Simulation summary

formula & space group & system & functional & remark & result \\
\hline
cubic scandium mononitride (ScN) & Fm-3m & cleavage along the (211) plane, both surfaces Sc–N terminated, initial interplanar distance 0.92 Å at the cleavage plane & DFT (r2SCAN) & not checked against measurements & unrelaxed cleavage energy (total for both faces) 9.30 J/m²; σ_max of the rigid traction–separation curve 53.9 GPa; separation δ at maximum traction 0.71 Å; rigid decohesion energy per bond crossing the cleavage plane 1.80 eV \\
hexagonal aluminum nitride (AlN) & P6_3mc & cleavage along the (11-22) plane, wurtzite, non-planar (corrugated) fracture plane whose faces interpenetrate by 0.31 Å, Al outermost on one face, N on the other & r²SCAN+rVV10 on r²SCAN geometries & not checked against measurements; may depend on the slab's thickness; this cut was chosen for its relaxed work, and a flat one may break fewer bonds & unrelaxed cleavage energy (total for both faces) 9.27 J/m² \\